First-principles data

* ordered PtSe$_{0.25}$S$_{1.75}$ (#156): PBE+D3(BJ) lowest q = 0 optical phonon frequency ν$_{opt}$ (minus sign if imaginary) 116.3 cm^-1
* BAlP$_2$(11-20) surface (#160), 5.3 Å thick layer: PBE+D3 (remark: doubtful: it includes the strain energy of another functional's geometry) surface energy per unit area 0.89 J/m2
* GeTe, (100) film, about 12 Å thick, with Cd for the outermost Ge: LDA D(E) averaged from about 0.2 eV below to about 0.2 eV above E$_F$ 0.343 states/eV per atom
* ordered ZrS$_{0.5}$SeTe$_{0.5}$ (#6), two-dimensional (2D) nanosheet, thickness 1 layer: PBE+D3(BJ) (remark: doubtful) E$_{vac}$ − E$_F$ 5.05 eV
* ordered CdS$_{0.5}$Te$_{0.25}$Se$_{0.25}$ (#6): LDA Hill-averaged shear modulus G$_H$ 17.01 GPa, E$_{VRH}$ 46.37 GPa, highest phonon frequency at q = 0 for the cell used in the calculation 281.9 cm^-1, isotropic Poisson ratio (VRH) 0.363, aggregate compressional wave velocity V$_P$ 3.797 km s⁻¹, isotropic aggregate V$_S$ 1.759 km s⁻¹
* PdPt$_5$Si$_3$ (#5): PET-OMat-S (machine-learned potential) Hill-averaged shear modulus G$_H$ 48.21 GPa, E$_{VRH}$ 133.4 GPa
* InGa3O6 (Cm), neutral O vacancy (site 5 of 6), 30-atom cell, from the pure elements: MACE-MPA-0 (machine-learned potential) ΔE$_f$ 4.55 eV
* Nb$_2$TaC$_3$(001) surface (#139), 6.7 Å thick layer: r2SCAN E$_{vac}$ − E$_F$ 3.33 eV